{"formula": "YCo2Al3", "sg": "P6/mmm", "xc": "r²SCAN", "Y 4d partial density of states at the Fermi level per eV per Y atom": 0.44, "Co 3d partial density of states at the Fermi level per eV per Co atom": 0.78, "Al 3p partial density of states at the Fermi level per eV per Al atom": 0.24}
{"formula": "Y6GeSb2Se3", "sg": "C2/m", "xc": "r2SCAN+rVV10", "Y 4d partial density of states at the Fermi level per eV per Y atom": 0.47, "Ge 4s partial density of states at the Fermi level per eV per Ge atom": 0.002, "Ge 4p partial density of states at the Fermi level per eV per Ge atom": 0.089, "Sb 5s partial density of states at the Fermi level per eV per Sb atom": 0.003, "Sb 5p partial density of states at the Fermi level per eV per Sb atom": 0.096, "Se 4p partial density of states at the Fermi level per eV per Se atom": 0.057}
{"formula": "CaAu2Al4Si", "sg": "P4/nmm", "xc": "r²SCAN", "Ca 3d partial density of states at the Fermi level per eV per Ca atom": 0.23, "Au 5d partial density of states at the Fermi level per eV per Au atom": 0.037, "Al 3p partial density of states at the Fermi level per eV per Al atom": 0.22, "Si 3p partial density of states at the Fermi level per eV per Si atom": 0.22}
{"formula": "RuIrZn", "sg": "I4mm", "xc": "r²SCAN", "Ru 4d partial density of states at the Fermi level per eV per Ru atom": 1.14, "Ir 5d partial density of states at the Fermi level per eV per Ir atom": 0.68, "Zn 3d partial density of states at the Fermi level per eV per Zn atom": 0.026}